First-principles data

## Ba2GaSnAs [P2_1/m, No. 11]
r²SCAN+rVV10 results
elastic constant (C44): 23.9 GPa
elastic constant (C55): 13.2 GPa
elastic constant (C66): 14.6 GPa
elastic constant (C15): 2.9 GPa
elastic constant (C25): -1.9 GPa
elastic constant (C35): 4.0 GPa

## PbSbF7 [P-1, No. 2]
r²SCAN+rVV10 results
elastic constant (C11): 83.6 GPa
elastic constant (C12): 26.5 GPa
elastic constant (C13): 18.0 GPa
elastic constant (C22): 82.9 GPa
elastic constant (C23): 29.0 GPa
elastic constant (C33): 55.1 GPa

## K2SnP2O7 [P2_1/c, No. 14]
r2SCAN results
elastic constant (C46): 2.8 GPa

## L10 iron palladium
r2SCAN results
elastic constant (C11): 313 GPa
elastic constant (C12): 77.1 GPa
elastic constant (C13): 140 GPa
elastic constant (C33): 270 GPa
elastic constant (C44): 91.2 GPa
elastic constant (C66): 35.2 GPa

## Mg8Pt2In [C2/m, No. 12]
r2SCAN results
elastic constant (C44): 13.9 GPa
elastic constant (C55): 21.3 GPa
elastic constant (C66): 3.8 GPa
elastic constant (C15): -10.7 GPa
elastic constant (C25): 2.0 GPa
elastic constant (C35): -3.5 GPa

## DyMoB4 [Pbam]
r2SCAN results
elastic constant (C11): 497 GPa
elastic constant (C12): 85.1 GPa
elastic constant (C13): 103 GPa
elastic constant (C22): 493 GPa
elastic constant (C23): 112 GPa
elastic constant (C33): 427 GPa

## V2W3Al [C2/m, No. 12]
r2SCAN results
elastic constant (C44): 71.7 GPa
elastic constant (C55): 84.3 GPa
elastic constant (C66): 112 GPa
elastic constant (C15): 4.3 GPa
elastic constant (C25): -10.2 GPa
elastic constant (C35): -7.4 GPa

## GdPSeS3 [P2_1/m, No. 11]
r²SCAN+rVV10 results
elastic constant (C44): 8.3 GPa
elastic constant (C55): 13.6 GPa
elastic constant (C66): 5.5 GPa
elastic constant (C15): 6.2 GPa
elastic constant (C25): -0.6 GPa
elastic constant (C35): -0.3 GPa

## K3CaHP2O8 [C2/m]
r2SCAN results
elastic constant (C44): 20.5 GPa
elastic constant (C55): 46.9 GPa
elastic constant (C66): 39.9 GPa
elastic constant (C15): 21.9 GPa
elastic constant (C25): -6.0 GPa
elastic constant (C35): 8.9 GPa

## CaAu2GeS4 [I222]
r²SCAN+rVV10 results
remark: elastically unstable
elastic constant (C11): 84.7 GPa
elastic constant (C12): 13.2 GPa
elastic constant (C13): 28.7 GPa
elastic constant (C22): 60.3 GPa
elastic constant (C23): 17.0 GPa
elastic constant (C33): 33.6 GPa

## RhGa2 [Pnma, No. 62]
r2SCAN results
elastic constant (C44): 96.1 GPa
elastic constant (C55): 85.7 GPa
elastic constant (C66): 98.0 GPa

## C13H9BF2N2S [Cc, No. 9]
r²SCAN+rVV10 results
elastic constant (C11): 17.0 GPa
elastic constant (C12): 7.5 GPa
elastic constant (C13): 10.4 GPa
elastic constant (C22): 21.2 GPa
elastic constant (C23): 6.2 GPa
elastic constant (C33): 15.3 GPa

## PbCu4(AsO4)3 [P-1]
r2SCAN results
elastic constant (C44): 36.1 GPa
elastic constant (C55): 38.9 GPa
elastic constant (C66): 33.0 GPa
elastic constant (C14): 1.1 GPa
elastic constant (C15): -12.0 GPa
elastic constant (C16): 11.0 GPa

## La6YAl2 [C2/m, No. 12]
r2SCAN results
elastic constant (C44): 22.3 GPa
elastic constant (C55): 13.5 GPa
elastic constant (C66): 28.5 GPa
elastic constant (C15): -6.0 GPa
elastic constant (C25): 3.8 GPa
elastic constant (C35): 7.2 GPa

## CaIr2GaAs [P4/nmm]
r2SCAN results
elastic constant (C11): 202 GPa
elastic constant (C12): 116 GPa
elastic constant (C13): 119 GPa
elastic constant (C33): 230 GPa
elastic constant (C44): 50.3 GPa
elastic constant (C66): 72.9 GPa

## Li2In2SiS6 [Cc]
r2SCAN results
elastic constant (C11): 60.8 GPa
elastic constant (C12): 22.2 GPa
elastic constant (C13): 16.9 GPa
elastic constant (C22): 42.9 GPa
elastic constant (C23): 15.1 GPa
elastic constant (C33): 65.5 GPa

## Ti3NbZn8 [P3m1, No. 156]
r2SCAN results
elastic constant (C11): 235 GPa
elastic constant (C12): 71.5 GPa
elastic constant (C13): 72.9 GPa
elastic constant (C33): 236 GPa
elastic constant (C44): 77.8 GPa
elastic constant (C14): -3.3 GPa

## RhSi3As2 [P1, No. 1]
r2SCAN results
elastic constant (C11): 208 GPa
elastic constant (C12): 73.8 GPa
elastic constant (C13): 83.2 GPa
elastic constant (C22): 245 GPa
elastic constant (C23): 46.9 GPa
elastic constant (C33): 173 GPa

## Sr2Au3Zn2 [Cmcm, No. 63]
r2SCAN results
elastic constant (C11): 89.3 GPa
elastic constant (C12): 39.9 GPa
elastic constant (C13): 61.2 GPa
elastic constant (C22): 105 GPa
elastic constant (C23): 41.4 GPa
elastic constant (C33): 85.7 GPa

## Mn2V3O8 [C2/m]
r²SCAN+U results
elastic constant (C11): 237 GPa
elastic constant (C12): 92.3 GPa
elastic constant (C13): 119 GPa
elastic constant (C22): 217 GPa
elastic constant (C23): 116 GPa
elastic constant (C33): 253 GPa

## Sc3MoC3 [Cmcm, No. 63]
r2SCAN results
elastic constant (C11): 294 GPa
elastic constant (C12): 125 GPa
elastic constant (C13): 80.5 GPa
elastic constant (C22): 169 GPa
elastic constant (C23): 50.0 GPa
elastic constant (C33): 286 GPa

## GaSbO4 [Cmmm]
r2SCAN results
elastic constant (C44): 120 GPa
elastic constant (C55): 103 GPa
elastic constant (C66): 52.1 GPa

## Sc4AuPSe2 [P2/m, No. 10]
r2SCAN results
elastic constant (C46): 21.9 GPa

## SrMg8Al4 [I4/mmm]
r2SCAN results
elastic constant (C11): 97.0 GPa
elastic constant (C12): 17.6 GPa
elastic constant (C13): 28.3 GPa
elastic constant (C33): 84.4 GPa
elastic constant (C44): 26.9 GPa
elastic constant (C66): 33.2 GPa